Within r2SCAN+rVV10, a self-trapped hole polaron in Ga2Ag2TeSe3 [C2] (remark: no self-trapped carrier was found) is found to have a self-trapping energy EST of 0.00 eV.